Computed values

PBEsol on HSE06 geometries predicts that Ga on Al's site next to interstitial N in wurtzite AlN (space group P63mc) (charge +2, spin 1/2, about C1 symmetry, nucleus: Ga with 3 N at 1.86 to 1.87 Å, part of the defect, 2.44 Å from the atom with the most spin) (remark: the isotropic part lacks core polarization) has an A$_{iso}$(⁶⁹Ga) of 1.62 MHz and an anisotropic part (A∥ − a$_{iso}$)/2 of the ⁶⁹Ga hyperfine interaction of 0.23 MHz. r²SCAN+rVV10//rev-vdW-DF2 predicts that cyclo[CH$_{2}$CH$_{2}$CH$_{2}$CH$_{2}$CH$_{2}$CH$_{2}$]* on Al/Ru-terminated RuAl(110) (remark: the same calculation in rev-vdW-DF2 missed its lab check; the slab's lower magnetic state isn't used) has an adsorption energy (negative values indicate binding) of -0.84 eV and an E$_{f}$ (vs. CH$_{4}$(g), H$_{2}$(g)) of 3.50 eV. HSE06 gives a Pd-on-Si substitution in 4H-silicon carbide (4H polytype, charge +1, spin 1/2, on the hexagonal site of Si, about C3v symmetry, nucleus: Si with 4 C at 1.87 to 1.88 Å, 5.01 Å from the atom with the most spin, mean of 3 alike) a ∫(ρ↑ − ρ↓) dV over the atom's Voronoi cell of 0.014 electrons, a s-orbital spin population in the atom's PAW sphere of 0.001 electrons, a PAW-sphere p spin population of the atom of 0.002 electrons and a d contribution to the site's PAW-sphere spin magnetisation of 0.004 electrons. TASK predicts that a Si dangling bond (backed by three C) with B in place of the Si near the interface of SiO2 on the polar faces of 4H-SiC (model 3) (0.7 Å into the 4H-SiC from interface 1, the Si face, (0001), of 4H-SiC against SiO2) (remark: one site in one model; the same calculation in HSE06 missed its lab check) has a thermodynamic charge-state transition energy (0/-1) measured from the valence band top of 4H-SiC of 2.93 eV.